Calculated properties

Task: estimate the LDA result for SnGe (P21).
Answer: Debye characteristic temperature from elastic data 265.6 K

Q: What does PBEsol give for Ba₃SeSi (No. 74)?
A: The Debye characteristic temperature from elastic data is 138.5 K.

Q: What does r2SCAN give for Hg₂MgSSe₂ (No. 36)?
A: The Debye characteristic temperature from elastic data is 174.4 K.

Q: What does PET-OMat-S (machine-learned potential) give for MoNi₃ (No. 47)?
A: The Debye characteristic temperature from elastic data is 458.9 K.

Q: What does PBEsol give for Ir2Ga5 (C2/c)?
A: The Debye characteristic temperature from elastic data is 329.7 K.

Q: What does PET-MAD-S 1.6 (machine-learned potential) give for Al₂BIn₂P₅ (No. 8)?
A: The Debye characteristic temperature from elastic data is 436.0 K.

Task: estimate the PBEsol result for Bi₂OTi₆ (No. 12).
Answer: Debye characteristic temperature from elastic data 286.2 K

Task: estimate the BEEF-vdW result for KHSe (P21/m) (on the lattice of RbHSe).
Answer: Debye characteristic temperature from elastic data 143.8 K